- CaZn2Si2 (space group #139): PET-MAD-S 1.6 (machine-learned potential) mean atomic volume 17.8 Å3/atom
- Na2InGaH4 (space group Amm2): PET-OMat-S (machine-learned potential) mean atomic volume 16.8 Å3/atom
- LaCaNi4In2 (space group #187): PET-OMat-S (machine-learned potential) mean atomic volume 19.9 Å3/atom
- RhAsTe (space group #198): PET-MAD-S 1.6 (machine-learned potential) mean atomic volume 19.9 Å3/atom